Computed values

r²SCAN run on Ni4BeSi7 in P-43m, No. 215 finished: volume per atom = 13 Å^3/atom
r2SCAN+U run on LiV2F6 in P42/mnm, No. 136 finished: volume per atom = 11 Å^3/atom
r²SCAN run on Sc2InN2 in Pmmn finished: volume per atom = 15 Å^3/atom
r²SCAN run on Hf3TiN5 in P21/m, No. 11 finished: density = 9.86 g/cm3, energy relative to the most stable decomposition products = 20 meV/atom, atomisation energy per atom = 7.17 eV per atom, electronic density of states at the Fermi level N(E_F) = 0.13 per eV per atom
r²SCAN run on Sr2VO4F in P21/c, No. 14 finished: enthalpy of formation = -3.3 eV per atom
r²SCAN run on CoIr in P63/mmc, No. 194, (20-23) face finished: E_vac − E_F = 5.0 eV
r²SCAN run on Ba3SrO3 in P63/mmc finished: density = 5.40 g/cm3, energy relative to the most stable decomposition products = 177 meV/atom, atomisation energy per atom = 4.61 eV per atom
r2SCAN+rVV10 run on AlSn3Sb3 in Pnma, No. 62 finished: net magnetic moment μ = 0.0 μB/atom
r²SCAN run on KNbSe2 in P63/mmc finished: shear modulus = 39 GPa, E = 98 GPa
r2SCAN+rVV10 run on Pt4CuSb3 in P63/mmc, No. 194 finished: net magnetic moment μ = 0.0 μB/atom
r²SCAN run on Ru3GaGe2 in P4/mmm, No. 123, (110) face finished: surface energy γ = 1.6 J m-2
r²SCAN run on Mo2N3 in Cmc21, No. 36 finished: enthalpy of formation = -0.2 eV per atom
r2SCAN+U run on CuMn(CO3)2 in P21/c, No. 14 finished: K_0 = 113 GPa
r2SCAN+rVV10 run on RhAs4 in C2/m finished: enthalpy of formation = -0.4 eV per atom
r2SCAN+rVV10 run on RuNb2O7 in P63/mmc, No. 194 finished: net magnetic moment μ = 0.0 μB/atom
r²SCAN run on CaCdVO3Te in P21 finished: volume per atom = 20 Å^3/atom